HSE06 run on rhombohedral scandium gallium aluminum oxide Sc₂GaAlO₆ (R-3) (remark: doubtful) finished: conduction-band effective mass = 1.77 mₑ
r²SCAN run on tetragonal cesium rhenium oxide Cs₃ReO₄ (I-42m) (remark: doubtful) finished: conduction-band effective mass = 1.93 mₑ
r2SCAN+SOC run on RbK2P (Fm-3m) finished: conduction-band effective mass = 0.19 mₑ
r2SCAN+SOC run on hexagonal barium thallium antimonide BaTlSb (P6₃mc) (remark: doubtful) finished: conduction-band effective mass = 0.35 mₑ
GLLB-SC run on rhombohedral cadmium(II) chloride (CdCl₂) (R-3m), 2D slab, layer count 1 finished: conduction-band effective mass = 0.55 mₑ
LDA run on trigonal lithium lutetium telluride LiLuTe₂ (P-3m1) finished: conduction-band effective mass = 0.44 mₑ
r2SCAN+D3(BJ) run on orthorhombic Cd₂HgS₂Se (Imm2) finished: conduction-band effective mass = 0.08 mₑ
r2SCAN+D3(BJ) run on Bi2Ge2O7 (C2/m) finished: conduction-band effective mass = 0.48 mₑ
r2SCAN+D3(BJ) run on rhombohedral barium bismuth oxide BaBi₂O₄ (R-3m), 2D slab, N = 2 layers finished: conduction-band effective mass = 1.41 mₑ
PBEsol run on monoclinic La₄N₂O₃ (C2/m) finished: conduction-band effective mass = 1.08 mₑ
rev-vdW-DF2 run on monoclinic hafnium zirconium tin sulfide Hf₂ZrSnS₈ (Pm), 2D slab, N = 2 layers finished: conduction-band effective mass = 0.31 mₑ
mBEEF run on tetragonal Ga₄Ge₂SeS (I-4) (remark: doubtful: the cell isn't fully relaxed) finished: conduction-band effective mass = 0.06 mₑ
LDA run on monoclinic rubidium silver chloride Rb₂AgCl₇ (C2/m) finished: conduction-band effective mass = 1.60 mₑ
HSE06+D3 run on monoclinic tellurium disulfide (TeS₂) (C2), 2D slab, layer count 1 finished: conduction-band effective mass = 0.57 mₑ
SG4 run on IrPTe (P213) finished: conduction-band effective mass = 0.60 mₑ
LDA run on monoclinic thallium indium sulfide Tl₅InS₄ (C2/m) finished: conduction-band effective mass = 0.35 mₑ